Calculated properties

ordered AlSb₀.₇₅As₀.₂₅ (space group P-43m), vanadium dopant on an Al site, chemically ordered alloy / r²SCAN+rVV10 with HSE06 band edges (remark: this method missed its lab check on levels) / 0–0 transition energy for hole capture starting from charge state -1: 1.11 eV / Franck-Condon shift dFC for capture of a hole by a center of charge -1: 0.13 eV / average phonon energy for hole capture in charge state -1: 24 meV / Huang–Rhys factor S (lower bound, hole capture, q = -1): 5.5 / ΔEb (classical, nonradiative hole capture, q = -1): 1.81 eV / emission FWHM at 300 K for hole capture in charge state -1: 0.20 eV
CH₃CHI adsorbed on the Ir(111) surface with 3.1 preadsorbed acetylacetonate ligands per nm², 1.61 nm² cell, acac: acetylacetonate / rev-vdW-DF2 (remark: the layer rearranges into a higher form than its reference, and a lower one may exist; the layer has a lower arrangement that the search missed; the search may have missed a lower arrangement of the layer) / Bader charge on the adsorbate (net): 0.06 e / adsorption-induced work function change: -0.07 eV / maximum harmonic vibrational wavenumber of the adsorbate: 3152 cm-1
N on O's site with added H near the interface of amorphous HfO2 on amorphous In3GaZn2O8, 6.4 Å into the amorphous In3GaZn2O8 from interface 1 / DFT-r2SCAN (remark: one site in one model; one charge is only metastable; the glass itself may hold the carrier; the passivant doesn't stay bonded at the defect; includes a wider rearrangement of the stack; its depth differs with its charge; the same calculation in HSE06 missed its lab check) / Fermi level above the amorphous In₃GaZn₂O₈ VBM at which charge states +6 and +4 have equal formation energy: -0.15 eV / Fermi level above the amorphous In₃GaZn₂O₈ VBM at which charge states +5 and +4 have equal formation energy: -0.52 eV
SrF2(111), reaction Sr* + 2 F* + HCOOH(g) → Sr vacancy + SrF(HCOO)(g) + HF(g) at a top Sr atom (originally bonded to 7 F), 1.29 nm² cell / r²SCAN+rVV10 (remark: this method missed its lab check on which materials etch) / net reaction energy per atom removed: 6.38 eV
Rh adatom (single, isolated) on monolayer h-BN / transition-state theory on r²SCAN+rVV10 (remark: this method missed its lab check on barriers; only a scale, as the barrier is under 3 kT) / site-to-site jump frequency per path along the easiest direction at 25 °C: 1.8e+11 s⁻¹ / site-to-site jump frequency per path along the easiest direction at 100 °C: 2.6e+11 s⁻¹ / site-to-site jump frequency per path along the easiest direction at 250 °C: 4.1e+11 s⁻¹ / site-to-site jump frequency per path along the easiest direction at 400 °C: 5.1e+11 s⁻¹
Nb (space group Im-3m), Rh migration by the interstitial mechanism / PBEsol on r²SCAN geometries (remark: not checked against measurements; activation energies built on it missed their lab check) / 3D migration barrier: 0.12 eV
rock salt ZnO with S on 8.33% of the anion sites, stress-free, Zn48O44S4 cell / r²SCAN+rVV10 (remark: not checked against measurements) / unit-cell parameter a: 4.337 Å
H₂S/zb-ZnS(110) (one molecule per top-layer Zn, 1/3 dissociated into SH and H), band of the free S-H stretch of hydrogen-bonded SH2 bonded to Zn (one mode per cell) at the reacting site after the step S-H* + HfCl4 → S-HfCl3* + HCl, supercell cross-section 1.2 nm² / DFT-PBEsol (remark: the product may have lower forms) / ω_harm: 2450 cm-1
zinc-blende GaAs (space group F-43m), N on As's site next to Sn on Ga's site, charge 0, spin 1/2, about C3v symmetry, nucleus: As with 3 Ga at 2.45 to 2.46 Å and 1 Sn at 2.67 Å, 4.31 Å from the atom with the most spin, mean of 3 alike / DD-PBE0 on HSE06 geometries (remark: a mean over unlike nuclei or directions) / ⁷⁵As NQCC: 49.5 MHz / spin-up minus spin-down electron count in the atom's Voronoi cell: 0.078 electrons
InGaZnO₄ (amorphous, low density, 5.24 g/cm³), Zn atom (bonded to 4 O; 3.18 Å from the defect) at interstitial H (charge +1; as a hydroxyl; nearest metals Zn at 2.4 Å, Zn at 2.4 Å, Zn at 2.7 Å, In at 2.8 Å and Ga at 2.9 Å) / DFT-r2SCAN (remark: not checked against measurements; a learned potential made the glass; includes a lasting rearrangement of the glass; without the cell's charged background, about 0.2 eV higher per unit of positive charge; with the core hole its sign may differ) / Zn 1s XPS binding energy shift (initial-state approximation) referenced to the mean of all Zn sites in the defect-free film: -0.17 eV / Zn 1s binding energy shift in the initial-state approximation, relative to the same atom without the defect: 0.28 eV
BiSbTe₃ (space group P2/m), Mn_Sb, chemically ordered alloy / DD-RSH-CAM (remark: this charge state isn't settled) / closest manganese–tellurium distance, charge state -1: 2.96 Å / displacement of Mn from the lattice site in charge state -1: 0.08 Å
N3≡Ga• dangling bond near the SiO₂/GaN polar-face interfaces, 0.7 Å into the GaN from interface 1, the Ga face, (0001), of GaN against SiO2, total charge 0, reaction: Ga-Cl + H2O → Ga-OH + HCl / r²SCAN+rVV10 (remark: one path at one site in one model; not checked against measurements) / reactant-state energy measured from the neutral passivated site and a gas-phase H₂O molecule at infinite separation: -1.48 eV / energy of the transition state with respect to a lone neutral passivated site and a free H₂O molecule: 0.55 eV / final-state energy minus the summed energies of the separate neutral passivated site and gas-phase H₂O molecule: 0.14 eV
B–O bond cleavage in B(OH)₂-OSi(OH)₃ (a borosilicate glass cluster model) by H₃PO₄ in aqueous solution, no further explicit waters, etchant at 1 mol/L, associative path / ωB97M-V/SMD//B3LYP-D4 (remark: this method missed its lab check) / gas-phase electronic contribution to ΔG‡ at 25 °C: -19.5 kJ/mol / solvation part of ΔG_act (continuum model, T = 25 °C): 30.9 kJ/mol / zero-point vibrational energy (ZPVE) contribution to the Gibbs energy of activation at 25 °C: -8.3 kJ/mol / thermal enthalpy part of the Gibbs energy barrier at 25 °C: 0.8 kJ/mol / −TΔ‡S (25 °C): 48.3 kJ/mol
perovskite BaTiO₃/BaSnO₃ (111) superlattice, 3/1 cation-plane stacking, zero stress, C2 symmetry, pseudocubic a ≤ b ≤ c / DFT-PBEsol (remark: not checked against measurements) / cell parameter a: 4.003 Å / lattice parameter b: 4.017 Å / c-axis lattice constant: 4.017 Å / unit-cell volume per formula unit (V/Z): 64.61 Å^3 / mean octahedron–anion–octahedron bond angle: 176.7 degrees
O2 adsorbed on Rh(211) precovered with 7.5 O per nm², 1.07 nm² cell / RPBE//rev-vdW-DF2 (remark: the same calculation in rev-vdW-DF2 missed its lab check on clean surfaces; an adsorbed state may be short-lived; it may split as it lands) / ΔΔE_ads vs. clean surface (positive = weaker binding): 1.00 eV
interstitial H near the SiO₂/Al₀.₂₅Ga₀.₇₅N interfaces on both polar faces, SiO₂/Al₀.₂₅Ga₀.₇₅N(000-1) (N face) interface 2, 2.6 Å into the Al₀.₂₅Ga₀.₇₅N, 1 N bonded at q = +1, 3 Al bonded at q = -1 / TASK (remark: one site in one model; a metastable level in HSE06; the H stays a proton, with its electrons on the stack's own atoms; its depth differs with its charge; the same calculation in HSE06 missed its lab check) / ε(0/-1) − E_VBM, Al₀.₂₅Ga₀.₇₅N: 1.84 eV
magnesium-doped wurtzite BeO (4.17% of cation sites), stress-free, single Be₄₆Mg₂O₄₈ special quasirandom structure, collective polarization reversal through the hexagonal-BN-like intermediate / DFT (LDA) (remark: the same calculation in r2SCAN+rVV10 missed its lab check; real films switch at far lower fields) / Ec,int from the path's maximum slope, forward direction: 47.6 MV/cm / intrinsic coercive field from the maximum slope of the switching path, backward: 47.5 MV/cm
diamond-cubic Ge (space group Fd-3m), S on Ge's site next to Si on Ge's site, at the measured lattice, charge +1, spin 1/2, about Cs symmetry / DFT-HSE06 / total spin population on the Ge atoms: 0.88 electrons / total spin population on the S atoms: 0.11 electrons / total spin population on the Si atoms: 0.01 electrons
CdTe (F-43m) with As replacing 6.25% of the Te atoms (9.0×10²⁰ cm⁻³), non-SOC calculation, ordered array of charge-neutral dopants, undoped r2SCAN+rVV10 cell parameters / LAK on r²SCAN geometries (remark: the same calculation in HSE06 missed its lab check) / upward shift of the absorption onset energy: 0.250 eV / hole optical effective mass: 0.640 m_0 / intraband plasma frequency: 1.39 eV
amorphous Ga-Zn-O with Ga:Zn = 5:1, Ga atom (bonded to 4 O; 2.75 Å from the defect) (the lower in shift of 2 such) at interstitial H (charge -1; as a hydroxyl; nearest metals Zn at 2.2 Å, Ga at 2.6 Å, Ga at 2.7 Å, Ga at 2.8 Å and Ga at 2.9 Å) / DFT-r2SCAN (remark: not checked against measurements; a learned potential made the glass; metals trap two of the electrons; includes a lasting rearrangement of the glass; without the cell's charged background, about 0.2 eV higher per unit of positive charge; with the core hole its sign may differ) / Ga 1s XPS binding energy shift (initial-state approximation) referenced to the mean of all Ga sites in the defect-free film: -0.28 eV / Ga 1s binding energy shift in the initial-state approximation, relative to the same atom without the defect: -0.35 eV
gaseous LaCp2(SH), name: bis(cyclopentadienyl)(sulfanyl)lanthanum / binary-encounter-Bethe (BEB) theory on G0W0 levels//ωB97X-D3(BJ) (remark: not checked against measurements) / total electron-impact ionization cross section at 10 eV: 1.52 Å² / total electron-impact ionization cross section at 12 eV: 3.99 Å² / total electron-impact ionization cross section at 15 eV: 8.43 Å² / total electron-impact ionization cross section at 20 eV: 15.8 Å² / total electron-impact ionization cross section at 30 eV: 26.0 Å² / total electron-impact ionization cross section at 50 eV: 33.7 Å²
Bi₃SbTe₆ (space group R-3m), Cᵢ, ordered alloy, under the most favorable growth conditions for the defect, Δμ_C = 0 eV relative to the elemental phase / r²SCAN+rVV10 with HSE06 band edges (remark: a lower state may be missing; not checked against measurements) / formation energy (charge +4, Fermi level at VBM): 3.70 eV / formation energy (charge +3, Fermi level at VBM): 3.85 eV / formation energy (charge +2, Fermi level at VBM): 4.07 eV / formation energy (charge +1, Fermi level at VBM): 4.14 eV / formation energy (charge 0, Fermi level at VBM): 4.30 eV / formation energy (charge -1, Fermi level at VBM): 4.74 eV
the transition state in the aqueous oxidation of the Ge-Ge bond of GeH2(GeH3)-GeH3 (a cluster model of germanium) by HO2⁻, 2 further explicit waters, etchant at 1 mol/L, one-step oxidation; at this point: 2 Ge-O bonds form, Ge-Ge breaks, O-O breaks and H transfer / ωB97M-V/SMD//B3LYP-D4 / Wiberg bond order (WBO) of the germanium–germanium bond to the leaving group: 0.70 / central Ge atomic charge (IAO): 0.34 e / leaving-germanium IAO charge: 0.32 e / WBI(Ge–O, forming): 0.36
an interstitial O2 molecule in amorphous In-Ga-Zn oxide (In:Ga:Zn = 1:3:6), mean over sites beside voids / r²SCAN + transition-state theory (remark: a learned potential made the glass; not checked against measurements; only 4 of 8 sites gave a value; it may sooner change its charge at most sites; a lower hop is often missed; one hop doesn't show how mobile it is) / log₁₀(k/s⁻¹) of the lowest-barrier O₂ migration hop at 100 °C, q = 0: -12.4 / log₁₀(k/s⁻¹) of the lowest-barrier O₂ migration hop at 250 °C, q = 0: -5.6 / log₁₀(k/s⁻¹) of the lowest-barrier O₂ migration hop at 400 °C, q = 0: -1.8